* α-quartz SiO2 in P3221, +3.6% shear strain between [11-20] and [0001]: HLE17 median energy of the optical transitions 14.83 eV
* Ag2Li2TiS4 in I-42m: DFT-PBEsol median energy of the optical transitions 4.033 eV
* LuAlB2O6 in R-3, No. 148, +1.6% isotropic strain within the (0001) plane: DFT-r2SCAN median energy of the optical transitions 12.15 eV, energy relative to the unstrained cell 6.003 meV/atom, mean in-plane stress, positive in tension 6.789 GPa
* TlYbF3 in Pm-3m, on the lattice of CsYbF3: DFT-PBEsol (remark: 4f levels left out) median energy of the optical transitions 7.671 eV